First-principles data

Ca3Sc2HfAs6(010) surface in C2/m, monoclinic, film thickness 11.8 Å; HISS (remark: doubtful: this k-mesh is coarse for a metal); electron affinity: 3.29 eV